First-principles data

Q: What does HSE06 ΔSCF on r2SCAN geometries give for a Zn atom (neighbours O at 1.96, 2.04, 2.10 and 2.30 Å; H at 1.68 Å; nearest metal Zn at 2.67 Å; 1.68 Å from the defect) at interstitial H (charge -1; as H on metal; nearest metals Zn at 1.7 Å, Zn at 1.8 Å, Zn at 2.8 Å, Zn at 3.3 Å and Zn at 3.4 Å) in amorphous Ga-Zn oxide (Ga:Zn = 1:5) (remark: not checked against measurements; a learned potential made the glass; usually not the lowest form at this charge; without the cell's charged background, about 0.2 eV higher per unit of positive charge)?
A: The Zn 2p binding energy relative to the average for zinc in the defect-free film is -0.36 eV.

Q: What does HSE06 ΔSCF on r2SCAN geometries give for a Zn atom (with a share of the trapped electrons; neighbours O at 1.98 and 1.98 Å; H at 1.94 Å; nearest metal Ga at 2.49 Å; 1.23 Å from the defect) at an O vacancy holding one H (charge -1; as H on metal; the missing O was bonded to 1 Ga and 2 Zn; nearest metals Zn at 1.2 Å, Zn at 1.8 Å, Ga at 1.9 Å, Zn at 3.3 Å and Ga at 3.8 Å) in low-density non-crystalline InGaZnO$_{4}$ (mass density 5.53 g/cm³) (remark: not checked against measurements; a learned potential made the glass; it may ionize in a larger cell; metals trap two of the electrons, and in HSE06 such forms are almost never as stable as charge +1; without the cell's charged background, about 0.2 eV higher per unit of positive charge)?
A: The Zn 2p binding energy relative to the average for zinc in the defect-free film is -0.34 eV.

Task: estimate the r2SCAN ΔSCF result for a Zn atom (neighbours O at 1.94, 2.02 and 2.06 Å; H at 1.74 Å; nearest metal Zn at 2.75 Å; 1.74 Å from the defect) at an O vacancy holding one H (charge -1; as H on metal; the missing O was bonded to 1 In and 3 Zn; nearest metals Zn at 1.9 Å, Zn at 2.1 Å, Zn at 2.1 Å, In at 2.2 Å and Zn at 3.1 Å) in amorphous In-Zn-O with In:Zn = 1:3 (remark: not checked against measurements; a learned potential made the glass; it may ionize in a larger cell; metals trap two of the electrons, and in HSE06 such forms are almost never as stable as charge +1; without the cell's charged background, about 0.2 eV higher per unit of positive charge).
Answer: Zn 2p binding energy relative to the average for zinc in the defect-free film 0.10 eV